Calculated properties

DFT (r2SCAN) gives a Fe substitutional on Al (next to 3 C) in Al6C3N2 (space group R-3m) (1 in 24) (remark: doubtful) a substitution energy E_sub of 2.23 eV.

DFT (r2SCAN) gives Ga substituting for Sb (next to 4 Ca and 8 Sb) in CaSb2 (space group Fddd) (1 in 16) (remark: doubtful: it includes the strain energy of another functional's geometry) a substitution energy E_sub of 0.48 eV.

MACE-MPA-0 (machine-learned potential) gives a Zr substitutional on Y in YAl6 (space group P4/nbm) (1 in 4) a substitution energy E_sub of 0.65 eV.

hybrid DFT (HSE06) predicts that Te substituting for Sn in antiperovskite Ba3SnO (space group Pm-3m) (1 in 7) has a substitution energy E_sub of -0.95 eV.

DFT (PBEsol) predicts that a K substitutional on Eu in EuAg5 (space group P6/mmm) (1 in 6) has a substitution energy E_sub of 1.28 eV.

PET-OMat-S (machine-learned potential) gives a Ba substitutional on Sr in SrPtPd2As (space group C2/m) (1 in 6) a substitution energy E_sub of 0.35 eV.

r²SCAN+SOC gives Cu substituting for Mg (next to 1 Mg, 3 Ru and 12 Zn) in Mg3RuZn8 (space group P3m1) (1 in 9) a substitution energy E_sub of 1.05 eV.

r²SCAN+SOC predicts that a Nb substitutional on Ta in HfZrTa2Ge2 (space group I4mm) (1 in 10) (remark: doubtful: it includes the strain energy of another functional's geometry) has a substitution energy E_sub of -0.18 eV.

hybrid DFT (HSE06) gives a Zn substitutional on Al (site 3 of 3) in Sr2Au3AgAl4 (space group C222) (1 in 12) a substitution energy E_sub of 0.28 eV.

hybrid DFT (HSE06) predicts that a Sn substitutional on In in Hf3Rh2In3 (space group P31m) (1 in 18) has a substitution energy E_sub of -0.16 eV.

hybrid DFT (HSE06) predicts that a Na substitutional on Zr (18-fold site) in Zr2Ru12Si7 (space group P-6) (1 in 4) (remark: doubtful: the cell isn't fully relaxed) has a substitution energy E_sub of 3.46 eV.

SOGGA gives Bi substituting for Sn in SrSnO3 (space group Cmcm) (1 in 6) (remark: doubtful: it includes the strain energy of another functional's geometry) a substitution energy E_sub of 2.59 eV.